{"formula": "Li2MnN2", "sg": "I-42d, tetragonal", "xc": "DFT-r2SCAN", "mean atomic volume [Å³ per atom]": 10}
{"formula": "K2Fe4O7", "sg": "P-31m, trigonal", "xc": "r2SCAN+U+rVV10", "maximum on-site magnetic moment [Bohr magnetons]": 3.98, "μ_0M_s [T]": 0.00, "energy of the lowest non-ferromagnetic order relative to the ferromagnetic state [meV per magnetic atom]": -275}
{"formula": "Bi2Cd6O9", "sg": "P2", "xc": "DFT-r2SCAN", "net magnetic moment μ [μB/atom]": 0.0}
{"formula": "NaMnCrO4", "sg": "Imma, orthorhombic", "case": "transition: Curie", "xc": "r2SCAN+U fit to orders, mean field", "T_C^MFA (total-energy mapping) [K]": 168}
{"formula": "Fe3(OH)Cl5", "sg": "Cm, monoclinic", "xc": "r2SCAN+rVV10", "formation energy per atom [eV atom⁻¹]": -1.2}
{"formula": "YBiCl6", "sg": "P21/m", "xc": "r2SCAN+rVV10", "formation energy per atom [eV atom⁻¹]": -1.9}
{"formula": "KBaSb", "sg": "Pnma, orthorhombic", "xc": "DFT-r2SCAN", "D_calc [g/cc]": 4.01, "cohesive energy per atom [eV atom⁻¹]": 2.79}
{"formula": "V4Se4S5I4", "sg": "P4/nmm, tetragonal", "case": "bands: r2scan", "xc": "constrained RPA (on r2SCAN's bands without spin)", "on-site Coulomb repulsion U in the frontier d bands from constrained RPA [eV]": 1.6, "cRPA U/W ratio of the frontier d bands": 2.89, "energy cost of moving an electron between two ions divided by the hopping broadening of its orbitals": 2.41}